Simulation summary

DFT (r2SCAN) run on CsKBi₂O₄ in C2, #5 finished: volume = 22.4 A^3/atom
DFT (r2SCAN) run on CeMgPN in R3̄m, #166 finished: volume = 18.5 A^3/atom
DFT (r2SCAN) run on NbVMo₁₄ in Cmmm, #65 finished: volume = 15.6 A^3/atom
DFT (r2SCAN) run on Ti₃FeN in Cmcm, #63 finished: volume = 12.6 A^3/atom